Computed values

We ran HSE06 on the Fe interstitial (Fe_i) in 4H-SiC (total magnetization (μB): 2 for q = 0, 1 for q = -1) and found that its ΔQ in the one-dimensional configuration coordinate diagram (0/-1) is 1.57 amu^½ Å and its maximum ionic displacement between the 0 and -1 charge states is 0.16 Å.
We ran r2SCAN on a freestanding nanowire (growth direction [10-10], diameter 1.16 nm) of Os in P63/mmc, no. 194 (36 atoms per unit cell) (remark: magnetic here, unlike the bulk, perhaps spuriously; functionals differ widely on its moments) and found that its largest atomic moment, m_max is 0.68 Bohr magnetons, its algebraically smallest magnetic moment on any atom (largest moment defined as positive) is -0.05 Bohr magnetons and its summed site magnetic moments Σm_i per 36-atom cell is 4.84 Bohr magnetons.
We ran HISS on an O vacancy in the near-interface region of SiO2 on polar-face 4H-SiC (4H-SiC(000-1)/a-SiO2, C face, interface 2, 3.8 Å into a-SiO2, site coordinated by 2 Si) (remark: one site in one model; a metastable level in HSE06; the same calculation in HSE06 missed its lab check) and found that its position of the +2/+1 charge transition level relative to the valence-band maximum of 4H-SiC is 2.40 eV and its position of the +1/0 charge transition level relative to the valence-band maximum of 4H-SiC is 1.30 eV.
When the Mg–vacancy pair moving on the Co sublattice in fluorite-type CoSi2 in Fm-3m, no. 225 (path: the lowest for long-range travel) is calculated with r2SCAN (remark: not checked against measurements), the lowest eigenvalue of the saddle-point elastic dipole tensor relative to the orientation-averaged ground state (positive for lattice expansion) is 0.7 eV, the second-largest eigenvalue of the migration dipole tensor P_sad − ⟨Pgs⟩, ground state averaged over its orientations, positive sign for dilation is 7.6 eV and the maximum eigenvalue of the elastic dipole difference P_saddle − ⟨Pgs⟩, with ⟨ ⟩ the average over orientations (positive = expansive) is 9.6 eV.
We ran r2SCAN+rVV10 on Ca,Ta-codoped polar orthorhombic ZrO2 (Pca2₁) with 3.12% Ca and 6.25% Ta on the cation sites (fully relaxed, single Zr29Ta2CaO64 SQS) and found that its effective coordination number of tantalum is 6.6, its mean bond distance of Ta to its bonded neighbours is 2.047 Å, its effective coordination number of zirconium is 6.7, its mean bond distance of Zr to its bonded neighbours is 2.144 Å, its effective coordination number of calcium is 6.8 and its mean bond distance of Ca to its bonded neighbours is 2.302 Å.
We ran r2SCAN+rVV10 on the reaction Ta-O + NH3 → Ta-NH2 + H-O of one molecule with one Ta-O bond in non-crystalline Ta2O5 (at one 1.92 Å bond picked for a low product, with the attacked Ta bonded to 5 O, and the leaving O to 2 Ta at an angle of 153° to the bond, before the molecule comes) (remark: a learned potential made the glass) and found that its Bader charge on Ta at the site of attack is 2.95 e and its net Bader charge on the departing O is -1.17 e.
We ran r2SCAN+rVV10 on the band of the rock of NH2 bonded to Hf and Si (one mode per cell) at the reacting site after the step N-HfCl3* + NH3 → N-HfCl2(NH2)* + HCl (earlier: HfCl4 binds at N-H and loses Cl as HCl) on β-Si3N4(0001) (NH2: 6.0 nm⁻², NH: 6.0 nm⁻²) (cell covering 1.5 square nanometres) (remark: the product may have lower forms; less sure, as it couples to atoms that were held) and found that its band composition (share of the assigned motion) is 28 %.
When the gas-phase dissociative ionization e⁻ + Mo(iPr)F5 → Mo(iPr)F4⁺ (as loosely held pieces) + F + 2 e⁻ is calculated with B2GP-PLYP-D3(BJ)//ωB97X-D3(BJ) (remark: not checked against measurements; a ground state's spin is unsure; DFT may falsely share the charge between the ion's pieces), the Eth (thermochemical, 0 K) is 12.07 eV.
When gaseous [AlMe2(NEtMe)]2 is calculated with PBE0-D3(BJ), the permanent dipole moment is 0.74 D, the HOMO eigenvalue is -6.99 eV, the computed ΔE_HOMO-LUMO is 6.65 eV, the zero point energy is 966.9 kJ/mol, the standard molar entropy at 298 K is 635 J/(mol K) and the harmonic frequency of the mode with the highest IR intensity is 711 cm⁻¹.
We ran ωB97M-V/SMD//B3LYP-D4 with 12 explicit outer waters plus a DLPNO-CCSD(T) correction found without them on the aqueous conversion of [TiO(OH)4]²⁻ to [Ti(H3SiO4)(OH)5]²⁻ by uptake of one neutral H4SiO4 molecule (ligand, in any protonation state: silicate) (remark: not checked against measurements, and ωB97M-V/SMD's mean absolute error on binding constants is 1.8 log units) and found that its common logarithm of the reaction equilibrium constant at 25 °C is 0.9.
We ran transition-state theory on r2SCAN-D4//PBE0-D3(BJ) on the gas-phase reaction P(NEt2)3 → P(NHEt)(NEt2)2 + C2H4 (remark: not checked against measurements) and found that its base-10 logarithm of the high-pressure limiting rate constant (in s⁻¹) at 200 °C is -17.2, its base-10 logarithm of the high-pressure limiting rate constant (in s⁻¹) at 300 °C is -11.9 and its base-10 logarithm of the high-pressure limiting rate constant (in s⁻¹) at 400 °C is -8.1.
When tris(dimethylamino)silane adsorbed on Ru(0001) (clean surface) (cell footprint 1.01 nm²) is calculated with transition-state theory on r2SCAN+rVV10, the Arrhenius Ea for molecular desorption at 250 °C is 2.07 eV, the log10 of the pre-exponential for desorption of the adsorbed molecule without reaction, in s⁻¹, at 250 °C is 21.6, the log10 k_des (k_des in s⁻¹) for desorption of the intact molecule at 150 °C is -3.0, the log10 k_des (k_des in s⁻¹) for desorption of the intact molecule at 250 °C is 1.7, the log10 k_des (k_des in s⁻¹) for desorption of the intact molecule at 350 °C is 4.9 and the log10 k_des (k_des in s⁻¹) for desorption of the intact molecule at 450 °C is 7.1.
When NiAl (CsCl-type) (111) plane, Al-terminated, no roughness or adsorbates (periodic surface cell of 128 Å²) is calculated with LAK + Boltzmann transport (remark: the same calculation in r2SCAN missed its lab check on pure metals), the 1 − p, with p the Fuchs specularity parameter (0 for specular reflection) is 0.778, the thickness-normalised excess resistivity Δρ·d for one surface of a thick film is 12.34 μΩ cm nm, the 1 - p, unrelaxed (0 for a specular surface) is 0.780 and the fully diffuse value of one surface's contribution to (ρ − ρ0)d in a thick film is 15.86 μΩ cm nm.
We ran LDA on tetragonal (P42/nmc) ZrO2 with Sn on 25% of the cation sites (stress-free, one quasi-random Zr24Sn8O64 cell) (remark: the same calculation in r2SCAN+rVV10 missed its lab check; linear only in small fields) and found that its average low-frequency dielectric constant at constant strain is 57.2, its smallest principal static relative permittivity, strain-clamped is 20.2, its intermediate principal static κ at fixed strain is 71.3 and its largest principal low-frequency dielectric constant, clamped (fixed strain) is 80.2.
When polar orthorhombic ZrO2 (space group 29) with cation-site Ca at 3.12% and compensating O vacancies on 1.56% of the O sublattice (film constrained in plane to the (001) net of the polar phase, biaxially strained by -3%, own lowest-energy orientation, alloy modeled by one Zr31CaO63 SQS) is calculated with HSE06 on r2SCAN+rVV10 geometries (remark: not checked against measurements), the total energy relative to the ferroelectric orthorhombic (Pca2_1) film is -56.1 meV per formula unit.
We ran harmonic transition-state theory on RPBE//rev-vdW-DF2 on the surface reaction Ti(CH3)Cl3(ads) + H(ads) → TiCl3(ads) + CH4(ads) on N/Ti-terminated TiN(100) and found that its log10 of the site-normalized forward rate constant in s⁻¹ at unit coverages, 200 °C is 9.2, its log10 of the site-normalized forward rate constant in s⁻¹ at unit coverages, 300 °C is 9.9, its log10 of the site-normalized forward rate constant in s⁻¹ at unit coverages, 400 °C is 10.3 and its log10 kb (s⁻¹ per site, unit coverages) at 300 °C is 4.6.
We ran rev-vdW-DF2 on PH3* on the Ni-terminated δ-Ni2Si(100) surface (axes b < a < c) (remark: this method missed its lab check) and found that its E_ads (negative if bound) is -1.53 eV.
We ran HSE06 (partly with r2SCAN force constants) + T-matrix and Boltzmann transport on Mn on Al's site in alpha-Al2O3 in R-3c (charge -1, 5 unpaired electrons, no free-carrier scattering, 1e20 defects/cm³, 300 K, relaxation-time approximation) (remark: the same calculation in r2SCAN missed its lab check on dopants that give free carriers; the defect's scattering is probably a little low; leaves out scattering by the defect's spin or reorientation) and found that its upper cutoff frequency for 50% of the cumulative phonon thermal conductivity is 4.2 THz and its phonon mean free path Λ corresponding to a normalized cumulative thermal conductivity of 50% is 49 nm.
We ran DD-r2SCAN on Mg on Al's site next to interstitial H in wurtzite AlN in P63mc (in its lowest form at each charge) (remark: not checked against measurements) and found that its relaxation volume in charge state 0 is 6.6 Å3, its strain derivative of the formation energy in charge state 0 under tensile biaxial strain in the (001) plane is -136 meV/%, its dE_f/dε for uniaxial stress ∥ [100] (ε > 0 in tension, q = 0, min. over orientations) is -72 meV/% and its strain derivative of the defect formation energy for uniaxial stress along [100] (tensile strain positive), charge state 0, maximum over defect orientations is -37 meV/%.
We ran ωB97M-V//r2SCAN+rVV10 on the ligand transfer F* + HCl → Cl* + HF, which hands Cl to a top Li atom (originally bonded to 5 F) on LiF(100) (1.18 nm² cell) (remark: not checked against measurements) and found that its reactant adsorption energy before reaction (negative means binding) is -0.24 eV, its ΔE (separated reactants → separated products) is 0.25 eV, its energy of the adsorbed products relative to the separated reactants, before desorption is -0.10 eV and its desorption energy of the gaseous reaction product is 0.35 eV.
When a Si-site vacancy (V_Si) in zircon (ZrSiO4) (ground-state configuration in each charge state) is calculated with DD-r2SCAN (remark: the same atoms are lower as another defect; a doubtful state; not checked against measurements), the (0/-) CTL above the VBM is 2.92 eV, the shift per unit pressure of the (0/-1) defect level measured from the valence band edge, ET − EV is -2 meV/GPa and the pressure coefficient of EC − ε(0/-1) is 29 meV/GPa.
When YPd2Si2 in I4/mmm ((111) top surface, current in that plane and perpendicular to [1-10], single crystal with fully diffuse surfaces) is calculated with r2SCAN + a Boltzmann size-effect model (remark: not checked against measurements; its bulk resistivity comes from a calculation that missed its lab check), the ρ(295 K) of a square wire, w = h = 5 nm is 22.3 μΩ-cm, the ρ(295 K) of a square wire, w = h = 10 nm is 15.8 μΩ-cm and the ρ(295 K) of a square wire, w = h = 20 nm is 12.6 μΩ-cm.
When near-interfacial V_O in an amorphous HfO2/InGaZnO4 bilayer, both layers amorphous (1.0 Å into the amorphous InGaZnO4 from interface 1, total charge +1, reaction: H in the O vacancy → the vacancy + H on a nearby anion) is calculated with HISS + transition-state theory with a kT/h prefactor (remark: one path at one site in one model; may include a change elsewhere in the stack; the products have a lower arrangement; not checked against measurements), the zero-point-corrected log10 of the reverse reaction rate in s⁻¹ at 125 °C is 2.2 and the zero-point-corrected log10 of the reverse reaction rate in s⁻¹ at 400 °C is 6.8.
When (cyclopentadienyl)tris(dimethylamido)hafnium adsorbed on a full inhibitor layer of methanethiol (bound by MeSH → CH3S* + ½ H2; 6.1 per nm²) on Cu(111) (clean surface) (cell footprint 1.48 nm²) is calculated with transition-state theory on optB88-vdW//r2SCAN+rVV10 (remark: not checked against measurements; with estimated vibrations), the Arrhenius Ea for molecular desorption at 250 °C is 0.81 eV, the log10 k_des (k_des in s⁻¹) for desorption of the intact molecule at 150 °C is 9.4, the log10 k_des (k_des in s⁻¹) for desorption of the intact molecule at 250 °C is 11.3 and the log10 k_des (k_des in s⁻¹) for desorption of the intact molecule at 350 °C is 12.5.
When hexagonal SiC (4H, P6₃mc) with 1.3×10²¹ N atoms/cm³ occupying 2.78% of the C positions (periodically repeated neutral dopants, h site coordinated by 4 Si, r2SCAN lattice constants of the pristine host, site symmetry 3m, no SOC) is calculated with HSE06 on r2SCAN geometries (remark: not checked against measurements; another form is close in energy, and other methods may prefer it), the number of free electrons donated by each dopant atom is 1.
We ran PBEsol on r2SCAN geometries on P on Te's site at the intrinsic stacking fault on (111) in ZnTe in F-43m (charge -1) (remark: not checked against measurements) and found that its dopant segregation energy at the site closest to the fault plane, taken from the side of the polar fault with the lower dopant energy, negative values meaning segregation is favored is 0.048 eV and its dopant segregation energy at the most favorable site near the fault, taken from the side of the polar fault with the lower dopant energy, negative values meaning segregation is favored is 0.029 eV.
When an O atom (bonded to 1 In, 1 Ga and 1 Zn at 1.85 to 2.08 Å) in low-density amorphous structure of InGaZnO4 at 5.24 grams per cubic centimetre (defect-free, melt-quenched sample 4) is calculated with LAK on r2SCAN geometries (remark: such values missed their lab check; a learned potential made the glass), the ¹⁷O NMR quadrupolar coupling parameter C_Q is 5.06 MHz.
We ran r2SCAN+rVV10 on cubic rocksalt (B1) GaN with 33.3% dysprosium substitution on the cation sublattice (fully relaxed, single Ga32Dy16N48 SQS) and found that its effective coordination number of gallium is 4.1, its mean bond distance of Ga to its bonded neighbours is 2.035 Å, its effective coordination number of dysprosium is 5.5, its mean bond distance of Dy to its bonded neighbours is 2.361 Å, its effective coordination number of nitrogen is 4.0 and its mean bond distance of N to its bonded neighbours is 2.105 Å.
We ran LAK on r2SCAN geometries on an In atom (bonded to 6 O; 2.66 Å from the defect) at interstitial H (charge +1; as a hydroxyl; nearest metals Zn at 2.4 Å, Ga at 2.5 Å, In at 2.6 Å, In at 2.7 Å and In at 2.7 Å) in non-crystalline In–Ga–Zn oxide with [In]:[Ga]:[Zn] = 2:1:1 (remark: such values missed their lab check, which had only other elements; a learned potential made the glass) and found that its ¹¹⁵In C_Q is 202 MHz.
When the reaction Pt(CH3)2(cod)(g) + SiH2I2(g) → PtSi(s) + 4 C2H2(g) + 3 H2(g) + 2 CH3(g) + 2 I(g) (cod: 1,5-cyclooctadiene) is calculated with r2SCAN+rVV10//rev-vdW-DF2 (remark: this method missed its lab check, putting depositions too far uphill), the reaction energy from total electronic energies is 15.34 eV, the Gibbs free energy change at 200 °C for gaseous reactants and products each at 1 bar is 8.01 eV, the Gibbs free energy change at 300 °C for gaseous reactants and products each at 1 bar is 6.71 eV and the Gibbs free energy change at 400 °C for gaseous reactants and products each at 1 bar is 5.40 eV.
When solid Al(C8H20N3)Cl2 (C8H20N3 has SMILES CN(C)CC[N-]CCN(C)C) (molecular crystal, space group P21/c, 4 formula units per primitive cell, hypothetical packing copied from the Ga analogue, an ordered model of a disordered crystal) is calculated with r2SCAN-D4//rev-vdW-DF2 (remark: the same calculation in rev-vdW-DF2 missed its lab check on differences between like compounds), the static sublimation energy without vibrational contributions is 94.0 kJ/mol, the latent heat of sublimation at 298 K, estimated by subtracting 2RT from the static energy is 89.0 kJ/mol and the DFT-D4 dispersion term in the electronic sublimation energy is 56.1 kJ/mol.
We ran r2SCAN+rVV10 on AlN (wurtzite), In content 16.7% of cation sites ((0001) film, εxx = εyy = -2%, single SQS cell (Al40In8N48)) (remark: this method missed its lab check) and found that its electromechanical coupling factor kt² is 3.1 %.